With r2SCAN meta-GGA, we obtain for an O atom (bonded to 1 In and 3 Zn; 3.85 Å from the defect) at an O vacancy holding one H (charge -1; as H on metal; the missing O was bonded to 3 In and 1 Ga; nearest metals Ga at 1.5 Å, Zn at 1.9 Å, Ga at 2.2 Å, Zn at 3.2 Å and Ga at 3.3 Å) in amorphous form of InGaZnO4 (remark: such values missed their lab check; a learned potential made the glass; metals trap two of the electrons, and in HSE06 such forms are almost never as stable as charge +1) a quadrupole coupling C_Q of ¹⁷O of 1.39 MHz and a field-gradient asymmetry η of 0.65. Calculations on a substitutional Fe dopant in Ta (Im-3m, No. 229) with DFT (PBEsol) (remark: it's magnetic in only some functionals) yield a local magnetic moment of the Fe defect atom along the cell's of 0.00 μB. With ωB97X-D3(BJ), we obtain for gaseous SbBr3⁺ (doublet, cation of: antimony tribromide) a Hirshfeld charge on the Sb atom of 0.63 e, a Hirshfeld charge on each Br atom of 0.12 e, a Hirshfeld spin population on the Sb atom of 0.41 and a Hirshfeld spin population on each Br atom of 0.20. Calculations on one V atom on free-standing monolayer 1H-MoSe2 with two Se vacancies, one in each face and as close as they can be with r2SCAN+rVV10 (remark: not checked against measurements; leaving the opening costs more) yield a barrier to pass through the sheet from where it lands of 1.55 eV. With HISS, we obtain for N_O in amorphous In-Ga oxide (In:Ga = 3:1) (at an O site originally bonded to Ga at 1.85 Å, In at 2.17 Å, In at 2.31 Å, In at 2.32 Å) (remark: a learned potential made the glass; not checked against measurements, and a related check on crystals missed; a single hole may be bound too weakly; one site in one model; includes a lasting rearrangement of the glass) an effective correlation energy U of 0.14 eV. With transition-state theory on r2SCAN+rVV10, we obtain for the reaction [C4H12NSi]* + Hf(NMe2)4 → NMe2* + [C4H12NSi]Hf(NMe2)3* (Hf(NMe2)4 = tetrakis(dimethylamido)hafnium) at a full inhibitor layer of bis(dimethylamino)dimethylsilane (bound by SiMe2(NMe2)2 → SiC4H12N* + C2H6N*; 1.1 per nm²) on pristine (100) surface of TiN (1.78 nm² cell, gas at 10 Pa) (remark: not checked against measurements; a higher saddle may lie on the way; an unconfirmed saddle; other bonds change too; with estimated vibrations) a Arrhenius activation energy of the reaction from the adsorbed state (250 °C) of 2.52 eV, a log10 of the prefactor of the reaction from the adsorbed state in s⁻¹ (250 °C) of 7.8, a log10 of the rate constant of the reaction from the adsorbed state in s⁻¹ (250 °C) of -16.5, a log10 of the reverse rate constant in s⁻¹ (250 °C) of 4.4 and a log10 of the forward rate per site in s⁻¹, ignoring the reverse reaction (250 °C) of -24.3. With transition-state theory on optB88-vdW//r2SCAN+rVV10, we obtain for the reaction C2H2N3* + H* → triazole at a full inhibitor layer of 1,2,4-triazole (bound by triazole + OH* → C2H2N3* + H2O; 3.4 per nm²) on amorphous SiO2 with 4.1 OH/nm² (1.45 nm² cell) (remark: r2SCAN+rVV10 missed its lab check on layers' densities and losses; a lower path may exist; one patch of a glass that a learned potential made; the adsorbed product is no minimum; the loss may only thin the layer; the products lie above the transition state; the slab has a lower form) a log10 of the net rate per site in s⁻¹, ignoring competing reactions (150 °C) of -6.2, a log10 of the net rate per site in s⁻¹, ignoring competing reactions (250 °C) of -1.7, a log10 of the net rate per site in s⁻¹, ignoring competing reactions (350 °C) of 1.4 and a log10 of the net rate per site in s⁻¹, ignoring competing reactions (450 °C) of 3.6. Calculations on Al2O3 (R-3c, No. 167) (corundum-type structure, in compression along [2-1-10], other stresses relaxed) with DFT (PBEsol) yield a true compressive stress (at 0.8% compressive strain) of 3.19 GPa, a true compressive stress (at 2% compressive strain) of 8.03 GPa, a true compressive stress (at 4% compressive strain) of 16.1 GPa, a true compressive stress (at 6% compressive strain) of 23.9 GPa, a true compressive stress (at 8% compressive strain) of 31.3 GPa and a true compressive stress (at 10% compressive strain) of 37.8 GPa. Calculations on gaseous NiHCl (name: chlorohydridonickel) with binary-encounter-Bethe (BEB) theory on Hartree-Fock orbitals with an ωB97M-V threshold (remark: not checked against measurements; Hartree-Fock's electronic state may differ from DFT's) yield an electron-impact ionization rate coefficient (Maxwellian electrons, kT = 2 eV) of 1.3e-16 m³/s, an electron-impact ionization rate coefficient (Maxwellian electrons, kT = 3 eV) of 1.3e-15 m³/s, an electron-impact ionization rate coefficient (Maxwellian electrons, kT = 5 eV) of 9e-15 m³/s and an electron-impact ionization rate coefficient (Maxwellian electrons, kT = 10 eV) of 4.7e-14 m³/s. With r2SCAN+rVV10, we obtain for polar orthorhombic (Pca21) HfO2 with Zr on 25% of the cation sites (stress-free, one quasi-random Hf24Zr8O64 cell, uniform polarization reversal with oxygen crossing the cation planes, through Pbcm) (remark: this method missed its lab check; real films switch at far lower fields) an intrinsic coercive field from the path's steepest slope (forward) of 16.5 MV/cm and an intrinsic coercive field from the path's steepest slope (backward) of 16.5 MV/cm. Calculations on an intermediate of the gas-phase reaction SiCl(CH3)3 + Si(NH2)(OSiH3)3 → Si(CH3)3(NH2) + SiCl(OSiH3)3 (singlet, whose only reacting bonds are the old Si-N and the new Si-N; second reactant: a molecular model of an amino group on oxide; surface modeled: silicon oxynitride) with ωB97X-D3(BJ) yield a Si-Cl distance (bond that the reaction forms) of 3.34 Å and a Si-Cl Mayer bond order (bond that the reaction forms) of 0.14. Calculations on the gas-phase dissociative electron attachment e⁻ + Rh(MeCp)(CO)2 → Rh(CO)2⁻ + MeCp with PBE0-D3(BJ)//ωB97X-D3(BJ) (remark: not checked against measurements) yield a thermochemical threshold energy at 0 K of 1.63 eV.